[ωB97M-V//r2SCAN+rVV10] atomic O adsorbed on α-cristobalite SiO2(101) with 4.9 Si-CH3 per nm², coverage 0.61 per nm², reacted: CH3O (with CH3 from the surface, on Si) (remark: not checked against measurements; other products may be lower): reactive adsorption energy from the gas (negative if exothermic) = -5.35 eV
[RPBE-D3//r2SCAN+rVV10] SiMe3Cl adsorbed on hydroxylated β-Ga2O3(010), with 5.8 terminal OH and 5.8 bridging OH per nm², coverage 0.73 per nm², reacted: split into SiC3H9 (on O) and Cl (on Ga), 1 Si-Cl bond opened (remark: not checked against measurements; other products may be lower): reactive adsorption energy from the gas (negative if exothermic) = -1.47 eV
[vdW-DF2] ClF3 adsorbed on bare TiN(111), ending in Ti, coverage 1.08 per nm², reacted: split into Cl (on Ti) and 3 × F (on Ti), 3 Cl-F bonds opened (remark: the same calculation in r2SCAN+rVV10 missed its lab check): reactive adsorption energy from the gas (negative if exothermic) = -18.51 eV
[ωB97M-V//r2SCAN+rVV10] SiH4 adsorbed on hydroxylated wurtzite ZnO(0001), with 5.6 bridging OH per nm², coverage 0.92 per nm², reacted: split into SiH3 (on O) and H (on Zn), 1 Si-H bond opened (remark: not checked against measurements; the slab has an unscreened polarization field; other products may be lower): reactive adsorption energy from the gas (negative if exothermic) = -1.25 eV
[rev-vdW-DF2//r2SCAN+rVV10] HCl over fluorinated m-HfO2(001) (7.6 F_br per nm²), coverage 0.95 per nm², reacted: split into Cl (on Hf) and H (on O), 1 Cl-H bond opened (remark: not checked against measurements; one of several forms of this termination; the surface is metastable, as it has a lower form): reactive adsorption energy from the gas (negative if exothermic) = -1.18 eV
[HSE06-D3//r2SCAN+rVV10] H adatom on Cl-terminated Si(111), each top Si atom bearing one Cl, coverage 0.87 per nm², reacted: HCl (with Cl from the surface, unbound) (remark: not checked against measurements; other products may be lower): reactive adsorption energy from the gas (negative if exothermic) = -0.65 eV
[r2SCAN+rVV10] Hf(NMe2)4 adsorbed on bare rutile TiO2(110), coverage 0.87 per nm², reacted: split into HfC6H18N3 (on O and Ti) and C2H6N (on Ti), 1 Hf-N bond opened (remark: not checked against measurements; depends on the slab's thickness; other products may be lower): reactive adsorption energy from the gas (negative if exothermic) = -4.21 eV
[ωB97M-V//r2SCAN+rVV10] InMe3 adsorbed on Si0.5Ge0.5(100)-(2×1), with one Cl on each dimer atom, coverage 0.82 per nm², reacted: split into InCH3Cl (with Cl from the surface, on Si) and C2H6 (unbound), 2 In-C bonds opened and 1 C-C bond formed (remark: not checked against measurements; one random arrangement of the alloy; other products may be lower): reactive adsorption energy from the gas (negative if exothermic) = -1.75 eV
[rev-vdW-DF2] O2 adsorbed on Ru(0001)-(2×2)-O with 0.25 ML O in hcp hollows, coverage 0.99 per nm², reacted: split into 2 × O (on Ru), 1 O-O bond opened (remark: not checked against measurements; other products may be lower): reactive adsorption energy from the gas (negative if exothermic) = -4.81 eV
[HSE06-D3//r2SCAN+rVV10] AlMe2(OiPr) adsorbed on bare α-Al2O3(0001), coverage 0.73 per nm², reacted: split into AlC4H10O (on Al and O) and CH3 (on Al), 1 Al-C bond opened (remark: not checked against measurements; counts from the monomer, though the vapour can be largely dimers; other products may be lower): reactive adsorption energy from the gas (negative if exothermic) = -5.26 eV
[vdW-DF2] AlMe2Cl adsorbate on pristine Ta(110), coverage 0.81 per nm², reacted: split into AlC2H5 (on Ta), H (on Ta) and Cl (on Ta), 1 Al-Cl and 1 C-H bonds opened (remark: the same calculation in r2SCAN+rVV10 missed its lab check; counts from the monomer, though the vapour can be largely dimers; other products may be lower): reactive adsorption energy from the gas (negative if exothermic) = -2.18 eV
[r2SCAN+rVV10] COS adsorbed on bare Co(0001), coverage 1.19 per nm², reacted: split into CO (on Co) and S (on Co), 1 S-C bond opened (remark: this method missed its lab check; other products may be lower): reactive adsorption energy from the gas (negative if exothermic) = -3.34 eV
[rev-vdW-DF2] tricarbonyl(1,3-cyclohexadiene)ruthenium adsorbed on bare β-Mo2N(001), coverage 0.69 per nm², reacted: split into RuC8H8O2 (on Mo and N) and CO (on Mo), 1 Ru-C bond opened (remark: the same calculation in r2SCAN+rVV10 missed its lab check; the surface is metastable, as it has a lower form; other products may be lower): reactive adsorption energy from the gas (negative if exothermic) = -3.91 eV
[ωB97M-V//r2SCAN+rVV10] MoCl5 adsorbed on bare bixbyite Y2O3(111), coverage 0.52 per nm², reacted: split into MoCl4 (on O and Y) and Cl (on Y), 1 Mo-Cl bond opened (remark: not checked against measurements; other products may be lower): reactive adsorption energy from the gas (negative if exothermic) = -4.84 eV
[rev-vdW-DF2//r2SCAN+rVV10] 2,4-pentanedione (enol form) adsorbed on the bare (10-10) surface of AlN, coverage 1.08 per nm², reacted: split into C5H7O2 (on Al and N) and H (on N), 1 O-H bond opened (remark: not checked against measurements; other products may be lower): reactive adsorption energy from the gas (negative if exothermic) = -4.63 eV
[r2SCAN+rVV10] XeF2 adsorbed on amorphous Si3N4 (NH2: 4.3 nm⁻², NH: 4.3 nm⁻²), coverage 0.86 per nm², reacted: split into Xe (unbound) and 2 × F (on Si), 2 Xe-F bonds opened (remark: not checked against measurements; one small patch, and a learned potential made the glass; the surface is metastable, as it has a lower form; other products may be lower): reactive adsorption energy from the gas (negative if exothermic) = -5.25 eV
[HSE06-D3//r2SCAN+rVV10] acetylacetone (enol) adsorbed on fluorinated bixbyite In2O3(111), with 3.4 bridging F per nm², coverage 0.56 per nm², reacted: split into C5H7O2 (on In) and H (on O), 1 O-H bond opened (remark: not checked against measurements; other products may be lower): reactive adsorption energy from the gas (negative if exothermic) = -1.86 eV
[HSE06-D3//r2SCAN+rVV10] SiHCl3 adsorbed on clean Ge(100)-(2×2), primitive cell, buckled dimers, coverage 0.78 per nm², reacted: split into SiHCl2 (on Ge) and Cl (on Ge), 1 Si-Cl bond opened (remark: the same calculation in r2SCAN+rVV10 missed its lab check; other products may be lower): reactive adsorption energy from the gas (negative if exothermic) = -1.86 eV
[rev-vdW-DF2] SiH4 on unpassivated, bare Ni(100), coverage 1.04 per nm², reacted: split into SiH (on Ni) and 3 × H (on Ni), 3 Si-H bonds opened (remark: the same calculation in r2SCAN+rVV10 missed its lab check): reactive adsorption energy from the gas (negative if exothermic) = -3.22 eV
[RPBE-D3//r2SCAN+rVV10] 1,3-dimethylimidazol-2-ylidene adsorbed on bare Cu2O(111), coverage 0.81 per nm², reacted: C5H8N2O (with O from the surface, unbound) (remark: other products may be lower): reactive adsorption energy from the gas (negative if exothermic) = -3.17 eV
[rev-vdW-DF2] SiH3(NMe2) adsorbed on bare Mo(110), coverage 0.89 per nm², reacted: split into SiC2H6N (on Mo) and 3 × H (on Mo), 3 Si-H bonds opened (remark: the same calculation in r2SCAN+rVV10 missed its lab check; other products may be lower): reactive adsorption energy from the gas (negative if exothermic) = -3.67 eV
[rev-vdW-DF2] SiMe2Cl2 adsorbed on Ir(111), with a quarter layer of O in fcc hollows (2×2), coverage 0.98 per nm², reacted: split into SiC2H6Cl (on Ir and O) and Cl (on Ir), 1 Si-Cl bond opened (remark: not checked against measurements; other products may be lower): reactive adsorption energy from the gas (negative if exothermic) = -1.74 eV
[rev-vdW-DF2] SF6 adsorbed on bare W(110), coverage 0.88 per nm², reacted: split into SF (on W) and 5 × F (on W), 5 S-F bonds opened (remark: the same calculation in r2SCAN+rVV10 missed its lab check; other products may be lower): reactive adsorption energy from the gas (negative if exothermic) = -11.63 eV
[HSE06-D3//r2SCAN+rVV10] Ta(NMe2)5 adsorbed on hydroxylated monoclinic ZrO2(-111), with 4.5 bridging OH per nm², coverage 0.75 per nm², reacted: TaC10H31N5 (with H from the surface, on O) (remark: not checked against measurements; other products may be lower): reactive adsorption energy from the gas (negative if exothermic) = -2.25 eV
[HSE06-D3//r2SCAN+rVV10] SiHCl3 adsorbate on a clean amorphous InGaZnO4 substrate, coverage 0.86 per nm², reacted: split into SiHCl2 (on O and Zn) and Cl (on Ga), 1 Si-Cl bond opened (remark: not checked against measurements; one small patch, and a learned potential made the glass; other products may be lower): reactive adsorption energy from the gas (negative if exothermic) = -3.24 eV
[vdW-DF2] H2O adsorbed on bare θ-TaN(0001), ending in Ta, coverage 1.12 per nm², reacted: split into O (on Ta) and 2 × H (on Ta), 2 O-H bonds opened (remark: the same calculation in r2SCAN+rVV10 missed its lab check; the surface is metastable, as it has a lower form; other products may be lower): reactive adsorption energy from the gas (negative if exothermic) = -5.10 eV